formula & space group & functional & result \\
\hline
orthorhombic CuCoF7 & Imma, #74 & r2SCAN+U & stiffness matrix element C11 133 GPa; stiffness matrix element C12 50.8 GPa; stiffness matrix element C13 17.2 GPa; stiffness matrix element C22 122 GPa; stiffness matrix element C23 27.5 GPa; stiffness matrix element C33 16.2 GPa \\
monoclinic C4H8Cl2NpO3 & C2/c, #15 & r2SCAN+rVV10 & stiffness matrix element C44 6.4 GPa; stiffness matrix element C55 10.0 GPa; stiffness matrix element C66 4.5 GPa; stiffness matrix element C15 -2.1 GPa; stiffness matrix element C25 -3.3 GPa; stiffness matrix element C35 -7.0 GPa \\
hexagonal ScTiSnN & P6_3mc, #186 & r²SCAN & stiffness matrix element C11 247 GPa; stiffness matrix element C12 82.1 GPa; stiffness matrix element C13 70.5 GPa; stiffness matrix element C33 267 GPa; stiffness matrix element C44 88.7 GPa \\
Pd2CuSi4 & R-3m & r²SCAN & stiffness matrix element C11 171 GPa; stiffness matrix element C12 128 GPa; stiffness matrix element C13 115 GPa; stiffness matrix element C33 226 GPa; stiffness matrix element C44 59.2 GPa; stiffness matrix element C14 8.6 GPa \\
monoclinic Hf2AgGa3 & Cm, #8 & r²SCAN & stiffness matrix element C46 -1.6 GPa \\
triclinic BaCaCo2Fe2O7 & P1, #1 & r2SCAN+U & stiffness matrix element C11 158 GPa; stiffness matrix element C12 88.8 GPa; stiffness matrix element C13 70.8 GPa; stiffness matrix element C22 164 GPa; stiffness matrix element C23 70.3 GPa; stiffness matrix element C33 141 GPa \\
tetragonal Ca2Ni4PtGe3 & P-4m2, #115 & r²SCAN & stiffness matrix element C11 162 GPa; stiffness matrix element C12 68.4 GPa; stiffness matrix element C13 110 GPa; stiffness matrix element C33 165 GPa; stiffness matrix element C44 39.5 GPa; stiffness matrix element C66 27.1 GPa \\
monoclinic Sc3Co2Si4 & C2/m, #12 & r²SCAN & stiffness matrix element C46 0.9 GPa \\
monoclinic Ag2Au2Zn3 & C2/m, #12 & r²SCAN & stiffness matrix element C11 146 GPa; stiffness matrix element C12 109 GPa; stiffness matrix element C13 85.0 GPa; stiffness matrix element C22 140 GPa; stiffness matrix element C23 106 GPa; stiffness matrix element C33 134 GPa \\
orthorhombic C8H4N2 & Pmn2_1, #31 & r2SCAN+rVV10 & stiffness matrix element C44 9.4 GPa; stiffness matrix element C55 0.3 GPa; stiffness matrix element C66 -0.4 GPa \\
triclinic CuScW2O8 & P-1, #2 & r²SCAN & stiffness matrix element C44 52.5 GPa; stiffness matrix element C55 81.3 GPa; stiffness matrix element C66 58.2 GPa; stiffness matrix element C14 11.2 GPa; stiffness matrix element C15 -9.4 GPa; stiffness matrix element C16 -27.0 GPa \\
orthorhombic Sr3GaAlGe2 & Imm2, #44 & r²SCAN & stiffness matrix element C44 28.1 GPa; stiffness matrix element C55 30.9 GPa; stiffness matrix element C66 36.9 GPa \\
Zr7In3N2 & Cmmm & r²SCAN & stiffness matrix element C44 49.3 GPa; stiffness matrix element C55 75.8 GPa; stiffness matrix element C66 30.0 GPa \\
orthorhombic BaPdCl4 & Pbcn, #60 & r2SCAN+rVV10 & stiffness matrix element C44 11.7 GPa; stiffness matrix element C55 14.3 GPa; stiffness matrix element C66 7.7 GPa \\
monoclinic Hg2TeBr3 & P2_1/c, #14 & r2SCAN+rVV10 & stiffness matrix element C46 1.4 GPa \\
monoclinic Pt2AgGe4 & C2/m, #12 & r²SCAN & stiffness matrix element C11 128 GPa; stiffness matrix element C12 94.2 GPa; stiffness matrix element C13 70.8 GPa; stiffness matrix element C22 127 GPa; stiffness matrix element C23 69.8 GPa; stiffness matrix element C33 198 GPa \\